Computed values

reaction (MeCp)* → cyclo[C(CH3)CHCCHCH]* + H* on Al-terminated D023-ZrAl3(110) by harmonic transition-state theory on RPBE//rev-vdW-DF2 → log10 of the rate constant of the forward reaction in s⁻¹ at 200 °C 0.0, log10 of the rate constant of the forward reaction in s⁻¹ at 300 °C 2.2, log10 of the rate constant of the forward reaction in s⁻¹ at 400 °C 3.8, log10 of the reverse reaction rate per site in s⁻¹ at unit coverages and 300 °C 3.7
amorphous InGaZnO4 of low density (5.53 g/cm³), O atom (of those within 4 Å) whose 1s level changes most at an O vacancy (charge 0) by r2SCAN with half a core hole (remark: such values missed their lab check; a learned potential made the glass; some sites may ionize in a larger cell; some sites include a lasting rearrangement of the glass) → O K-edge absorption onset averaged over the 4 sites bonded to 1 In and 2 Ga (0.25 Mb threshold, 1 eV broadening, calibrated to the measured ZnO peak) 532.32 eV, onset energy E$_{onset}$ of the O K absorption edge at 0.25 Mb (average of the 7 sites with a first coordination shell of 1 In, 1 Ga and 1 Zn, 1 eV broadening, calibrated against the measured ZnO peak) 531.50 eV, normalized first moment of the O K-edge absorption spectrum over 528–548 eV (1 eV broadening, calibrated to the measured ZnO peak, 32-site average) 538.78 eV, O K-edge absorption centroid (528–548 eV, 1 eV broadening, calibrated to the measured ZnO peak, minimum over 32 sites) 538.09 eV, centroid energy E$_{c}$ of the O K-edge X-ray absorption spectrum (integration window 528–548 eV, 1 eV broadening, measured ZnO peak as energy calibrant, largest value for 32 sites) 539.46 eV, site-to-site variation (1σ) in the O K-edge XAS centroid energy across 32 sites 0.36 eV
(110)-oriented GaP with a clean surface, etch step (*P)2(*PF)GaF → the surface without it + GaF(g) (GaF leaving; once the site has reacted with 1 F2), 1.25 nm² slab cell by r2SCAN+rVV10 (remark: not checked against measurements; a spin crossing wasn't calculated; a structure isn't fully relaxed; it's only for a move to another site; its electronic state is in doubt; the saddle may be that of another motion) → forward activation energy 3.13 eV, reverse barrier from the adsorbed products 1.18 eV
reaction MoH2Cp2* → MoHCp2* + H* on Mo(321) precovered with 10.8 NH per nm², slab cell with a surface area of 1.67 nm² by RPBE//rev-vdW-DF2 (remark: no saddle, as the path falls straight to the products) → E$_{max}$ of the proposed path vs. gas-phase reactant 2.68 eV
P21/c-phase Hf$_{0.5}$Zr$_{0.5}$O$_{2}$ doped with magnesium (3.12% of cations), with oxygen vacancies on 1.56% of oxygen sites for charge compensation and on another 1.56% without compensation, no applied stress, one SQS realization with cell contents Zr$_{16}$Hf$_{15}$MgO$_{62}$ by r2SCAN (remark: not checked against measurements) → energy relative to the polar orthorhombic Pca2_1 phase -47.3 meV per formula unit
amorphous indium zinc oxide with an atomic In:Zn ratio of 1:1, O atom (bonded to 3 In and 1 Zn; 3.23 Å from the defect) at an O vacancy with one H 4.2 Å away (charge +1; as H on metal; the missing O was bonded to 3 In and 1 Zn; the metals nearest to the vacant site are In at 2.0 Å, In at 2.3 Å, In at 2.5 Å, Zn at 2.6 Å and Zn at 2.6 Å) by HSE06 on r2SCAN geometries (remark: such values missed their lab check; a learned potential made the glass) → electric quadrupole coupling constant C_Q of the O-17 nucleus 2.23 MHz
Zn$_{2}$SnO$_{4}$ (space group P4$_{1}$22), carbon incorporated on the tin sublattice, under the most favourable growth conditions for the dopant, Δμ_C = 0 eV and Δμ_Sn = -1.03 eV relative to the elemental phases by r2SCAN with HSE06 band edges (remark: not checked against measurements) → E$_{form}$ at the VBM (q = 0) 2.62 eV, E$_{form}$ (E$_{F}$ at midgap) 2.62 eV
InP(110) + 2.7 Br/nm² (adsorbed on the bare surface), reaction 1/2 Br2(g) → Br(surface), 1.47 nm² slab cell by r2SCAN+rVV10 (remark: this method missed its lab check on metals; a rebuilt layer, which a real surface needn't reach) → cumulative average reaction energy up to this coverage, starting from zero -1.82 eV, average reaction energy from 1.4 per nm² to this coverage -2.16 eV
non-crystalline ZrO$_{2}$ layer over a non-crystalline Al$_{2}$O$_{3}$ underlayer, O atom (bonded to 2 Al at 1.80 to 2.07 Å and 1 Zr at 2.07 Å; 3.0 Å from the defect's centre; 0.9 Å into the amorphous Al2O3 from the interface) at interstitial H (charge -1; 3.1 Å into the amorphous Al2O3 from the interface) in a stack by r2SCAN ΔSCF on HSE06 geometries (remark: atoms' shifts narrowly missed their lab check; one small model of the interface; includes a wider rearrangement of the stack) → defect-induced shift in the O 1s binding energy of the same atom -0.16 eV
the reaction TaF* → Ta* + F* on Al-terminated Al3Ta(110) precovered with 8.6 F per nm², 1.4 nm² cell by harmonic transition-state theory on r2SCAN+rVV10//rev-vdW-DF2 (remark: the same calculation in rev-vdW-DF2 missed its lab check on clean surfaces' barriers; the surface itself rearranges; the layer rearranges into a higher form than its reference, and a lower one may exist; the barrier may be too high, as the path starts above the reactants' lowest state; the saddle has no imaginary mode on a rigid slab; may be too fast, as any rise to the separated fragments isn't counted) → log10 of the rate constant of the forward reaction in s⁻¹ at 200 °C -10.5, log10 of the rate constant of the forward reaction in s⁻¹ at 300 °C -6.5, log10 of the rate constant of the forward reaction in s⁻¹ at 400 °C -3.7
aluminum (111) (clean starting surface, added chlorine coverage 10.9 nm⁻²), recoil ejection of AlCl2 from the surface, simulated at 0 K in a 0.83 nm² cell, one trajectory: AlCl2 (2 Al-Cl bonds to the surface, Al 1.96 Å below the highest atom) kicked as a whole along the outward normal with 3.154 eV, the departing fragment being the kicked atoms plus any ligands held on them, less any that have broken away by r2SCAN molecular dynamics → surface-normal kinetic energy of the escaping fragment at 22.43 fs 2.47 eV, surface-normal kinetic energy of the escaping fragment at 47.59 fs 1.29 eV, surface-normal kinetic energy of the escaping fragment at 89.82 fs 0.45 eV, surface-normal kinetic energy of the escaping fragment at 179.43 fs 0.07 eV, surface-normal kinetic energy of the escaping fragment at 315.78 fs 0.09 eV, surface-normal kinetic energy of the escaping fragment at 494.98 fs 0.05 eV
transition state for gas-phase ligand exchange between GeCl$_{4}$ and In(CH$_{3}$)$_{3}$ to give GeCl$_{3}$CH$_{3}$ and In(CH$_{3}$)$_{2}$Cl, S = 0 pathway by ωB97X-D3(BJ) → length of the developing indium–chlorine bond 2.66 Å, Mayer bond order of the incipient In···Cl bond 0.31
V_O+F near the interface of Al$_{2}$O$_{3}$ and As-terminated In$_{0.5}$Ga$_{0.5}$As(001), 5.2 Å deep in a-Al$_{2}$O$_{3}$ from interface 1 (top As-terminated (001) surface of In$_{0.5}$Ga$_{0.5}$As) by HSE06 (remark: one site in one model; a lower structure may be missing; not checked against measurements) → E$_{bind}$(F) referenced to F interstitial 4.9 Å deep in a-Al$_{2}$O$_{3}$, E$_{F}$ = E$_{V}$ of In$_{0.5}$Ga$_{0.5}$As, positive for binding 1.68 eV, F binding energy (positive if bound) relative to interstitial F 4.9 Å into amorphous Al$_{2}$O$_{3}$, Fermi level at mid-gap of In$_{0.5}$Ga$_{0.5}$As 1.68 eV, binding energy of F relative to an interstitial F 4.9 Å into the amorphous Al$_{2}$O$_{3}$, E$_{F}$ at the conduction-band minimum of In$_{0.5}$Ga$_{0.5}$As (positive = bound) 1.68 eV
4H-SiC (space group P63mc), interstitial Mo, 4H polytype, charge +3, spin 3/2, about C3v symmetry, nucleus: C with 4 Si at 1.76 to 1.89 Å, 4.02 Å from the atom with the most spin, mean of 3 alike by HSE06 (remark: the ground state is unsure) → principal ¹³C hyperfine coupling constant of smallest magnitude 2.27 MHz, intermediate-magnitude principal value of the ¹³C hyperfine tensor 2.51 MHz, ¹³C hyperfine tensor eigenvalue with the largest absolute value 5.42 MHz, core-polarization contribution to the ¹³C isotropic hyperfine coupling constant -0.95 MHz
amorphous indium zinc oxide with an atomic In:Zn ratio of 2:1, In atom (bonded to 6 O; 3.91 Å from the defect) at an O vacancy with one H 3.3 Å away (charge -1; as H on metal; the missing O was bonded to 3 In and 1 Zn; the metals nearest to the vacant site are In at 1.8 Å, In at 1.9 Å, In at 2.0 Å, In at 3.4 Å and In at 3.5 Å) by LAK on r2SCAN geometries (remark: such values missed their lab check, which had only other elements; a learned potential made the glass; metals trap two of the electrons, and in HSE06 such forms are almost never as stable as charge +1) → quadrupole coupling constant C_Q of ¹¹⁵In -162 MHz
Al–N bond cleavage in Al(OH)$_{2}$(H$_{2}$O)-NHAl(OH)$_{2}$(H$_{2}$O) (AlN cluster model) by HF$_{2}$⁻ and NH$_{4}$⁺ in aqueous solution, microsolvated by 3 additional H2O, c(preassociated etchant) = 1 mol/L, entering ligand first adds to the metal center by LC-ωPBE-D3(BJ)/SMD//B3LYP-D4 (remark: this method missed its lab check; includes the metal's uptake of water; the metal may hold too few waters; forms with a further bridge, which can be much lower, were left out) → ΔG‡(TS1) vs. separated reactants (Al–F formation, 25 °C) 1.0 kJ/mol, relative Gibbs energy of intermediate 1 (bond intact, new group other than H2O on the metal center, 25 °C, separated reactants = 0) -39.8 kJ/mol, relative free energy of TS2 at 25 °C (Al-F bond formation, separated reactants taken as zero) -14.3 kJ/mol, free energy of intermediate 2, with the bond unbroken and a new non-aqua ligand on the metal centre, relative to the isolated reactants at 25 °C -61.0 kJ/mol
zinc-blende Si$_{0.5}$Ge$_{0.5}$, interstitial vanadium, an ordered alloy, charge +1, spin 2, about Td symmetry, nucleus: Ge with 4 Si at 2.38 to 2.40 Å, 4.89 Å from the atom with the most spin, mean of 4 alike by PBEsol on HSE06 geometries (remark: the ground state is unsure; not a gapped ground state in this method; the isotropic part lacks core polarization) → isotropic hyperfine coupling A$_{iso}$ of the ⁷³Ge nucleus -2.93 MHz, ⁷³Ge axial hyperfine parameter b (defined by A∥ = a + 2b) -0.26 MHz
bilayer of GaSe-type GaInSe2 (Se-Ga-In-Se from the bottom) on GaSe-type GaInSe2 (Se-In-Ga-Se from the bottom) with its upper layer shifted 5/6 of the cell's long diagonal from AbbA AccA stacking, sites lettered from the bottom, anions in capitals, AbbA BaaB is at 1/3 by r2SCAN+rVV10 (remark: not checked against measurements) → energy relative to AbbA BaaB stacking 49.43 meV per unit cell, vertical distance between the nearest atomic planes of adjacent layers 3.654 Å
gaseous Sc(NEtMe)2(OH)⁻, doublet, anion of: bis(ethylmethylamido)(hydroxo)scandium by ωB97X-D3(BJ) → Sc–N interatomic distance (central atom to ligand) 2.049 Å, Sc–O interatomic distance 1.946 Å, angle N-Sc-N 108 deg, smallest N–Sc–O valence angle 112 deg, largest nitrogen–scandium–oxygen bond angle 117 deg
reaction of TiH$_{2}$I$_{2}$ with H$_{2}$ to form TiH$_{3}$I and HI in the gas phase by PW6B95-D3(BJ)//ωB97X-D3(BJ) (remark: the same calculation in ωB97M-V missed its lab check on transition metals' reaction enthalpies) → Δ$_{r}$H(298 K) 188.9 kJ/mol
single interstitial Ru atom in a-Ge$_{2}$As$_{3}$Se$_{5}$, net charge +1, Fermi energy at midgap, cell average over ground-state sites by r2SCAN+rVV10 on r2SCAN geometries (remark: not checked against measurements; a learned potential made the glass; the guest binds to a flaw of the glass in some cells; the glass settled further in some cells) → heat of solution relative to bulk Ru 0.38 eV, E$_{sol}$ (ref. free Ru atom) -6.29 eV
gaseous HfOBr, name: bromooxohafnium by binary-encounter-Bethe (BEB) theory on G0W0 levels//ωB97X-D3(BJ) (remark: not checked against measurements) → total electron-impact ionization cross section at 50 eV 10.6 Å², total electron-impact ionization cross section at 70 eV 10.9 Å², total electron-impact ionization cross section at 100 eV 10.4 Å², total electron-impact ionization cross section at 200 eV 8.09 Å², total electron-impact ionization cross section at 500 eV 4.70 Å², total electron-impact ionization cross section at 1000 eV 2.84 Å²
gas-phase oxidative addition Ir(hfac)(CO) + HI -> IrH(hfac)I(CO) (hfac = hexafluoroacetylacetonate), hfac: hexafluoroacetylacetonate by PW6B95-D3(BJ)//ωB97X-D3(BJ) (remark: the same calculation in ωB97M-V missed its lab check on transition metals' reaction enthalpies) → Δ$_{r}$H(298 K) -226.7 kJ/mol
rutile GeO2 (space group P42/mnm), Zn on Ge's site, charge 0, spin 1, about Cs symmetry, nucleus: O with 2 Ge at 1.81 to 1.83 Å and 1 Zn at 1.95 Å, 4.04 Å from the atom with the most spin by HSE06 → atomic p spin population ρ$_{p}$ (PAW sphere) 0.058 electrons